Calculated properties

formula  symmetry  case  functional  remark  result
amorphous In-Ga-Zn-O (In:Ga:Zn = 1:2:1)  -  O atom (bonded to 2 In, 1 Ga and 1 Zn; to 1 In, 1 Ga and 1 Zn without the defect; 2.58 Å from the defect) at an O vacancy with two H 2.2 and 4.7 Å away (charge +2; as one H on metal and a hydroxyl; the missing O was bonded to 2 In, 1 Ga and 1 Zn; the metals nearest to the vacant site are Zn at 2.0 Å, Ga at 2.1 Å, In at 2.5 Å, In at 2.9 Å and Ga at 3.2 Å)  LAK on r²SCAN geometries  such values missed their lab check; a learned potential made the glass  oxygen-17 quadrupolar coupling C_Q 1.72 MHz
Ga vacancy near the HfO2/GaN(0001) interface  -  1.6 Å into GaN from interface 2, N-face GaN (000-1) / HfO2, 4-fold N coordination  DFT-HSE06  one site in one model  total spin magnetic moment (q = 0) 1 μ_B; nearest N–N spacing across the vacancy for q = 0 1.33 Å; largest atomic Hirshfeld spin population, on N, charge state 0 0.50 μ_B
bare tetragonal SrTiO3(001), SrO-ended  -  etch step CH2F2(g) → CH2F (on 1 O and 1 Sr) + F (on 2 Sr), with the surface's Ti-O and Sr-O parted (CH2F2 breaking its C-F bond), 1.21 nm² cell  r²SCAN+rVV10  -  Bader charge on the reacting Sr atom in the transition state 1.63 e; Bader charge on the reacting O atom in the transition state -1.23 e; Bader charge on the reacting C atom in the transition state 0.87 e; Bader charge on the reacting F atom in the transition state -0.64 e
Ru(0001) with hcp-site O at one-quarter-monolayer coverage in a (2×2) arrangement  -  band of the rock of CH3 bonded to N (mixed with the antisymmetric N-C stretch of CH3 bonded to N; the lower in wavenumber of 2 such; 12 modes per cell) at the reacting site after the step Ti(NMe2)4 → Ti(NMe2)3* + NMe2*, 1.0 nm² supercell  r²SCAN+rVV10  such values missed their lab check in r2SCAN+rVV10; the product may have lower forms  mean harmonic wavenumber weighted by IR intensity 1094 cm-1; harmonic frequency with H replaced by D 866 cm-1
Hf0.5Zr0.5O2:Ba (Pca2₁, 6.25% cation-site substitution, 3.12% of O sites vacant for charge balance)  -  biaxially strained (+2%) (111) film, single Hf15Zr15Ba2O62 SQS, coherent polarization reversal, O-crossing path through Pbcm (cation planes traversed)  DFT-r2SCAN  the same calculation in r2SCAN+rVV10 missed its lab check; the polar phase is strongly distorted; real films switch at far lower fields  forward intrinsic coercive field (maximum-slope estimate from the switching path) 14.6 MV/cm; intrinsic switching field from the maximum slope of the energy path, backward 15.4 MV/cm
Co monomer at an A step (square microfacet) on Os(0001)  -  -  r²SCAN+rVV10  -  step attachment energy at the ascending step edge, relative to the terrace (negative if bound to the step) -1.187 eV
Si2Cl6 adsorbed on Si-terminated Mo3Si(110) precovered with 5.2 I per nm²  -  1.35 nm² cell  rev-vdW-DF2  this method missed its lab check on clean surfaces; it binds differently on the clean surface  adsorption energy difference from the bare surface (positive if weaker) 0.05 eV
3C-carborundum  -  Ga(Si), 3C polytype, charge 0, spin 1/2, about C3v symmetry, nucleus: C with 4 Si at 1.88 to 1.89 Å, 6.31 Å from the atom with the most spin, mean of 3 alike  DD-PBE0 on HSE06 geometries  -  ¹³C isotropic hyperfine parameter a_iso 1.85 MHz; axial component b of the carbon-13 hyperfine tensor (A∥ = a + 2b) 1.79 MHz; spin-up minus spin-down electron count in the atom's Voronoi cell 0.016 electrons
amorphous In-Ga-Zn-O (In:Ga:Zn = 2:1:3)  -  O atom (neighbours Zn at 1.91 Å (which has 4 O), Zn at 1.91 Å (4 O), Zn at 1.96 Å (4 O), Zn at 2.30 Å (5 O); 2.58 Å from the defect) at an O vacancy (charge +2; the missing O was bonded to 1 In and 2 Zn; nearest metals Zn at 2.2 Å, Zn at 2.3 Å, In at 2.4 Å, Zn at 3.1 Å and In at 3.1 Å), broadened by 1 eV, energy scale aligned to the experimental peak of ZnO  r²SCAN with a full core hole  such values missed their lab check; a learned potential made the glass  onset energy of the oxygen K-edge NEXAFS spectrum at the 0.25 Mb level 531.09 eV; center of gravity of the O K-edge absorption from 528 to 548 eV 538.78 eV; location of the 1st of 3 maxima in the O K-edge absorption cross-section 534.8 eV; hν at the 2nd of 3 O K-edge absorption maxima 537.5 eV; O K-edge absorption peak energy (3rd of 3 peaks) 542.3 eV
reaction RhCp(CO)2* → Rh(CO)2* + (Cp)* on Rh(211) precovered with 7.9 NH per nm²  -  1.78 nm² surface supercell  RPBE//rev-vdW-DF2  -  energy of the activated complex relative to the reactant in the gas phase 0.36 eV
adsorbate-free Pt(111)  -  surface Pt atom (bonded to 9 Pt, and to C of the adsorbate; 0.2 Å above the adsorbate-free surface's top heavy atom) beside the adsorbed product of the step GaMe3 → GaMe2* + Me*, 0.94 nm⁻² coverage  PBEsol ΔSCF on r²SCAN+rVV10 geometries  its lab check passed, but had no case like this; the program warned about the relaxation's electronic state; the product may have lower forms  Pt 4f7/2 binding energy (referenced to the Fermi level, calibrated to one measured line) 71.40 eV; ΔEB(Pt 4f7/2) relative to the substrate line 0.34 eV
amorphous gallium zinc oxide with an atomic Ga:Zn ratio of 2:1  -  O atom (bonded to 3 Ga; 3.86 Å from the defect) at interstitial H (charge -1; as a hydroxyl; nearest metals Ga at 2.4 Å, Zn at 2.5 Å, Zn at 2.7 Å, Ga at 3.2 Å and Ga at 3.2 Å)  LAK on r²SCAN geometries  such values missed their lab check; a learned potential made the glass; metals trap two of the electrons  oxygen-17 quadrupolar coupling C_Q 6.48 MHz
gaseous PH(NEtMe)2  -  name: bis(ethylmethylamino)phosphine  binary-encounter-Bethe (BEB) theory on G0W0 levels//ωB97X-D3(BJ)  not checked against measurements  total EI cross section (10 eV) 0.602 Å²; total EI cross section (12 eV) 1.60 Å²; total EI cross section (15 eV) 4.16 Å²; total EI cross section (20 eV) 10.1 Å²; total EI cross section (30 eV) 18.9 Å²; total EI cross section (50 eV) 25.8 Å²
uncovered (10-10) surface of hexagonal wurtzite-type ZnO  -  ordered monolayer of the carboxylic acid C7H5F9O2 (R-COOH → RCOO* + H*, R = 1H,1H,2H,2H-perfluorohexyl, H* on a surface anion)  BEEF-vdW on rev-vdW-DF2 geometries  not checked against measurements; a small difference, which magnifies errors  ΔE per added molecule (1.99 → 2.39 molecules/nm², ΔE < 0 favorable) -2.2 eV; ΔE per added molecule (2.39 → 2.98 molecules/nm², ΔE < 0 favorable) -3.1 eV
a-InGaZnO4 cooled at a rate of 270 × 10¹² K/s  -  Zn atom (bonded to 5 O; 2.52 Å from the defect) at two interstitial H from a split H2 (charge 0; as one H on metal and a hydroxyl; the metals nearest to either H are Zn at 1.7 Å, In at 2.1 Å, Zn at 2.5 Å, Zn at 2.5 Å and In at 2.7 Å)  LAK on r²SCAN geometries  such values missed their lab check; a learned potential made the glass  ⁶⁷Zn quadrupole coupling constant (C_Q) 23.4 MHz
CH3NC adsorbed on Ni-terminated δ-Ni2Si(100) (axes b < a < c) precovered with 15.3 Si per nm²  -  1.05 nm² cell  rev-vdW-DF2  -  sum of net atomic Bader charges over the adsorbate -1.80 e; work-function difference between the surface with and without the adsorbate -0.44 eV; maximum harmonic vibrational wavenumber of the adsorbate 3039 cm-1
inward migration of F at the mixed Ru/Si-terminated (110) surface of CsCl-type RuSi  -  the most weakly bound atom of an adsorbed layer of 5.5 F atoms/nm² (4 per cell), with the others left on the surface, from its most stable site on the surface to that 2.15 to 4.3 Å deep  r²SCAN+rVV10 + harmonic transition-state theory on rescaled rev-vdW-DF2 geometries and vibrations  not checked against measurements; metastable, as a structure with another adatom moved lies lower; a lower route may have been missed; a lower minimum on the outer side makes the barrier from there higher; the saddle leads to a state with a displaced host atom; the saddle leads to a state with another adatom moved  base-10 logarithm of the rate constant in s⁻¹ at 200 °C -41.3; base-10 logarithm of the rate constant in s⁻¹ at 300 °C -32.0; base-10 logarithm of the rate constant in s⁻¹ at 400 °C -25.5
second transition state in the aqueous cleavage of the Si-Si bond of SiF3-SiH2F (a cluster model of silicon) by HF  -  3 further explicit waters, etchant at 1 mol/L, associative path; at this point: Si-Si breaks and H transfer  B3LYP-D4/C-PCM  -  silicon–silicon separation along the bond to the leaving group 3.045 Å; abs(ν_imag) 267 cm-1
aluminium antimonide  -  Re(Al), μi = μi(pure element) for every species  DFT-HSE06  a hybrid suits this metal reservoir poorly; not checked against measurements  E_form (EF at midgap) 3.90 eV; energetically most favorable charge state, Fermi level halfway between VBM and CBM 0.00 e; formation energy at the VBM for charge state +1 3.65 eV; formation energy at the VBM for charge state 0 3.90 eV; formation energy at the VBM for charge state -1 5.29 eV
adsorbate-free Ir(111)  -  C atom (in C7H9Ru; bonded to 2 H and 2 C) of the adsorbed product of the step Ru(EtCp)2 → Ru(EtCp)* + EtCp*, 0.98 nm⁻² coverage  r²SCAN ΔSCF on r²SCAN+rVV10 geometries  its lab check passed, but had no case like this; the product may have lower forms  C 1s binding energy (referenced to the Fermi level, calibrated to one measured line) 284.82 eV
amorphous HfO2 bearing 6.7 OH groups per square nanometer  -  surface O atom (bonded to H and Hf, and to Ta of the adsorbate; donating an H bond to O; 1.5 Å below the adsorbate-free surface's top heavy atom) beside intact adsorbed TaF5, 0.84 nm⁻² coverage  PBEsol ΔSCF on r²SCAN+rVV10 geometries  its lab check passed, but had no case like this; one small patch, and a learned potential made the glass  O 1s binding energy (referenced to the vacuum level of the adsorbate-free surface, calibrated to one measured line) 536.25 eV; ΔEB(O 1s) relative to the substrate line 1.74 eV
rutile SnO2  P42/mnm  Ta on Sn's site next to Zn on Sn's site, in its lowest form at each charge  DFT-HSE06  the supercell may bias an open shell's anisotropy; not checked against measurements  change in defect formation energy at -1.5% volumetric strain under hydrostatic deformation, charge state 0 3 meV; change in defect formation energy at +1.5% volumetric strain under hydrostatic deformation, charge state 0 -10 meV; formation enthalpy change of the defect in charge state 0 with -2% equibiaxial strain in the (001) plane 56 meV; formation enthalpy change of the defect in charge state 0 with +2% equibiaxial strain in the (001) plane -82 meV; formation enthalpy change of the defect in charge state 0 with uniaxial loading along [100] to -1% strain, preferred orientation 6 meV; formation enthalpy change of the defect in charge state 0 with uniaxial loading along [100] to +1% strain, preferred orientation -8 meV
near-interface Si dangling bond backed by three Si, Al2O3 on Si(001)  -  0.5 Å into the Si from interface 2, the lower (001) face of Si against Al2O3, total charge 0, reaction: Si• + H2 → Si-H + H  RPBE  one path at one site in one model; the same calculation in HSE06 missed its lab check  reaction energy from isolated reactants to isolated products 1.25 eV
the reaction AlH3(N(CH3)3)* → AlH3* + N(CH3)3* on Al/Co-terminated CoAl(110) precovered with 14.3 Al per nm²  -  0.91 nm² cell  r²SCAN+rVV10//rev-vdW-DF2  the same calculation in rev-vdW-DF2 missed its lab check on clean surfaces' barriers; the slab's lower magnetic state isn't used  activation energy from the adsorbed reactant 0.87 eV; energy of the activated complex relative to the reactant in the gas phase -0.99 eV
W2C  P-31m  Mg on W's site, rich limits set by the pure elements or spontaneous vacancies, ignoring other compounds  DFT-r2SCAN  not checked against measurements  heat of solution of bulk magnesium at the W-rich limit -0.01 eV; heat of solution of bulk magnesium at the C-rich limit -0.05 eV
LaAlO3 in the amorphous state  -  one H2 molecule, most favorable site in one cell, center to nearest glass atom 2.4 Å before insertion, shortest contact after insertion 2.29 Å for H–O  r²SCAN+rVV10  not checked against measurements; a learned potential made the glass  incorporation energy relative to the isolated gas species (negative if bound) 0.08 eV; solution-energy zero-point correction ΔE_ZPE 0.16 eV
ZrCl4/GaSb(110), clean surface  -  intact molecule, surface coverage 0.63 nm^-2  rev-vdW-DF2//r²SCAN+rVV10  the same calculation in r2SCAN+rVV10 missed its lab check  E_slab+ads − E_slab − E_ads,free -0.86 eV
Al7BN8  Cm  Sc on Al's site, an ordered alloy, on the 4b site with 4 N neighbours at a mean 1.90 Å, with the pure elements as reservoirs  DFT-HSE06  a hybrid suits this metal reservoir poorly; not checked against measurements  E_form (EF at midgap) 0.01 eV; energetically most favorable charge state, Fermi level halfway between VBM and CBM 0.00 e; formation energy at the VBM for charge state +2 -1.36 eV; formation energy at the VBM for charge state 0 0.01 eV; formation energy at the VBM for charge state -1 4.45 eV; formation energy at the VBM for charge state -2 9.15 eV
amorphous In-Ga-Zn-O (In:Ga:Zn = 10:1:1)  -  O atom (bonded to 4 In; 2.63 Å from the defect) at two interstitial H from a split H2 (charge 0; as one H on metal and a hydroxyl; the metals nearest to either H are In at 1.9 Å, In at 2.0 Å, In at 2.5 Å, In at 2.6 Å and In at 2.7 Å)  DFT-r2SCAN  not checked against measurements; a learned potential made the glass; with the core hole its sign may differ  initial-state O 1s core-level binding energy shift relative to the O average in the defect-free film 0.13 eV; change in the atom's initial-state O 1s binding energy on introducing the defect -0.17 eV
HfZrO4  Pc  Sr on Hf's site next to a vacancy of O, polar orthorhombic phase, Hf and Zr in alternate (001) planes, charge -1, spin 1/2, on the O site with 2 Hf and 1 Zr at a mean 2.11 Å, about C1 symmetry  DD-PBE0 on HSE06 geometries  -  sum of Hf atomic spin populations 0.17 electrons; sum of O atomic spin populations 0.32 electrons; sum of Sr atomic spin populations 0.16 electrons; sum of Zr atomic spin populations 0.36 electrons
O dangling bond (backed by one Si) with added H near the interface of SiO2 on Si(111) (model 2)  -  depth in a-SiO2 = 0.7 Å, relative to interface 2  DFT-HSE06  one site in one model; a lower structure may be missing; this method missed its lab check  H binding energy (positive if bound) relative to interstitial H 1.5 Å into amorphous SiO2, Fermi level at the VBM of Si 2.55 eV; binding energy of H relative to an interstitial H 1.5 Å into the amorphous SiO2, EF at midgap of Si (positive = bound) 2.80 eV; energy gained by binding H, relative to interstitial H 1.5 Å into a-SiO2, for EF at the Si conduction-band edge 2.78 eV
amorphous In-Ga-Zn-O (In:Ga:Zn = 3:1:1)  -  O atom (bonded to 3 In; 2.66 Å from the defect) at interstitial H (charge -1; as H on metal; nearest metals In at 1.9 Å, In at 2.2 Å, Ga at 2.8 Å, Zn at 2.9 Å and In at 2.9 Å)  LAK on r²SCAN geometries  such values missed their lab check; a learned potential made the glass; usually not the lowest form at this charge  oxygen-17 quadrupolar coupling C_Q 4.38 MHz